First-principles data

According to DFT-HSE06, the (0001) CaAu3Zn3 surface [P63/m] (8.4 Å film) has a workfunction of 3.6 eV.
At the DFT-PBEsol level, the (110) CrCoB surface [Fmmm] (3.5 Å film) (remark: doubtful) shows a calculated band-gap energy of 0.0 eV.
According to vdW-DF3-opt1, the (010) YScO4 surface [Cm] (7.1 Å film) (remark: doubtful: it includes the strain energy of another functional's geometry) has a specific surface energy of 1.5 J/m2.
According to DFT-r2SCAN, the (110) Ag4CuZn5 surface [P4/mmm] (8.4 Å film) has a specific surface energy of 1.1 J/m2.